Computed values

* trigonal yttrium oxyfluoride, substitutional Pt impurity at the Y site (Pt$_\text{Y}$), with the pure elements as reservoirs: HSE06 (remark: a hybrid suits this metal reservoir poorly; not checked against measurements) formation energy at the VBM for charge state -1 12.85 eV, formation energy at the VBM for charge state -3 22.12 eV
* bare TiSi$_2$ (001) substrate (C54 phase), surface Si atom (bonded to 2 Si and 4 Ti, and to Si of the adsorbate; 0.1 Å above the adsorbate-free surface's top heavy atom) beside intact adsorbed Si(OEt)4, coverage 0.64 per nm²: r2SCAN ΔSCF on r2SCAN+rVV10 geometries (remark: its lab check passed, but had no case like this; the thin slab distorts; the surface is metastable, as it has a lower form) Si 2p3/2 binding energy (referenced to the Fermi level, calibrated to one measured line) 99.05 eV, XPS chemical shift of Si 2p3/2 from the substrate component 0.08 eV, initial-state part of BE(Si 2p3/2) − BE(substrate Si 2p3/2) 0.13 eV, relaxation contribution to the Si 2p3/2 chemical shift with respect to the substrate peak -0.05 eV
* HfO2 (Pca21), Si on Hf's site next to Si on Hf's site, charge +1, spin 1/2, about C1 symmetry, nucleus: Hf with 7 O at 2.03 to 2.29 Å, 3.71 Å from the atom with the most spin: HSE06 (remark: a lower, rearranged state exists; the electron may be partly the host's own) site spin magnetisation (Voronoi-cell integration) -0.002 electrons, d-orbital spin population in the atom's PAW sphere -0.002 electrons
* the reaction Si3H8* → SiH3SiHSiH3* + H* on Si-terminated TaSi2(10-12) precovered with 7.9 Br per nm², 1.53 nm² cell: rev-vdW-DF2 (remark: this method missed its lab check on clean surfaces' barriers; the layer has a lower arrangement that the search missed; the surface itself rearranges; the layer rearranges into a higher form than its reference, and a lower one may exist; may include a further rebuilding of the surface; only an estimate, as no saddle converged; it binds differently on the clean surface) ΔE$_a$,app (covered − clean), with gas-phase reference states 2.25 eV